Computed values

At the HSE06+D3 level, CClF3 (Freon 13) [Cmc2_1] (under 3 GPa) shows a lattice constant a of 6.696 Å, a lattice constant b of 9.095 Å, a lattice constant c of 4.449 Å, a density of 2.561 g/cm³ and a mean distance to the nearest neighbour of 1.410 Å. According to r2SCAN, Ga4Ni5Mn [P4/mmm] has a lattice constant a of 2.906 Å, a lattice constant c of 14.24 Å, a density of 8.661 g/cm³, a mean distance to the nearest neighbour of 2.491 Å, a shortest distance from Ni to its first shell of neighbours of 2.475 Å and a longest distance from Ni to its first shell of neighbours of 2.952 Å.